Simulation summary

Calculations on Ge2 O6 Ti1 (P-31m, no. 162) with HSE yield a magnetic moment per atom of 0.00 Bohr magnetons per atom. With r²SCANh, we obtain for Ba1 Ce1 K1 O6 Ta1 (F-43m, no. 216) a magnetic moment per atom of 0.00 Bohr magnetons per atom. With HSE, we obtain for Ba2 O6 W1 Zn1 (Fm-3m, no. 225) a magnetic moment per atom of 0.00 Bohr magnetons per atom. With r²SCAN, we obtain for Mg2SeS (P63/mmc) a magnetic moment per atom of 0.00 Bohr magnetons per atom. Calculations on Ag3 Te3 Y1 (R-3, no. 148) with r²SCAN+rVV10 yield a magnetic moment per atom of 0.00 Bohr magnetons per atom. With r²SCAN, we obtain for Ni2Pt9CuZn3Al (P4/mmm) a magnetic moment per atom of 0.00 Bohr magnetons per atom. Calculations on Fe1 Ge1 Ta1 (Pnma, no. 62) with r²SCAN yield a magnetic moment per atom of 0.00 Bohr magnetons per atom. Calculations on Al1 Sb1 Te1 Zn1 (Pmn2_1, no. 31) with r²SCAN yield a magnetic moment per atom of 0.00 Bohr magnetons per atom.